DFT results

Crystal  System  Functional  Remark  Result
Ga-Zn-O in the amorphous phase (Ga:Zn at. ratio 1:5)  Zn atom (bonded to 4 O; to 5 O without the defect; 2.69 Å from the defect) at an O vacancy holding one H (charge -1; as H on metal; the missing O was bonded to 4 Zn; nearest metals Zn at 1.8 Å, Zn at 1.8 Å, Zn at 2.2 Å, Zn at 2.7 Å and Zn at 3.3 Å)  HSE06 on r2SCAN geometries  such values missed their lab check; a learned potential made the glass; metals trap two of the electrons, and in HSE06 such forms are almost never as stable as charge +1  ⁶⁷Zn quadrupolar coupling constant C_Q 17.7 MHz
amorphous mixed oxide of indium, gallium and zinc in the atomic proportions 3:1:2  Zn atom (bonded to 5 O; 3.46 Å from the defect) at an O vacancy holding two H (charge +2; as one H on metal and a hydroxyl; the missing O was bonded to 2 In and 1 Ga; nearest metals In at 2.1 Å, In at 2.4 Å, Ga at 2.4 Å, Ga at 3.2 Å and Zn at 3.5 Å)  r²SCAN  such values missed their lab check; a learned potential made the glass  ⁶⁷Zn quadrupolar coupling constant C_Q 21.9 MHz; η (EFG) 0.83